Computed values

AgAl5Te8 (C2) by r2SCAN+rVV10 -> C46 0.0 GPa
V2MoMn (P4/mmm) by DFT-r2SCAN -> formation energy from the elements -0.13 eV/atom
potassium vanadyl phosphate (P2_12_12_1) by r2SCAN+U -> effective electron mass in the a direction 24 mₑ, electron effective mass me* along the b direction 32 mₑ, me* along c 42 mₑ
Ba2PdZrSe5 (Cmc21) by r2SCAN+rVV10 -> DOS at the Fermi level 0.36 per eV per atom
CsBaPO4 (P2_1/m) by DFT-r2SCAN -> energy separation between the two highest valence bands 0.00 eV
MgRhSi2 (Cmcm) by DFT-r2SCAN -> real part ε1 of the complex permittivity for 633 nm light 7.7, imaginary permittivity ε″ at 633 nm 17
BiAlSbO6 (P-31c), Mössbauer hyperfine parameters of 121Sb by DFT-r2SCAN -> Sb Mössbauer isomer shift with respect to InSb 8.07 mm/s, quadrupole coupling eQV_zz at the Sb site -2.46 mm/s, Vzz at the Sb nucleus 5.61 ×10²¹ V/m², Sb-site field-gradient asymmetry parameter 0.00
MgPtAl2 (Cmcm) by DFT-r2SCAN -> width of the hyperbolic region 0.00 eV, interband ε2 averaged over 800–2500 nm 29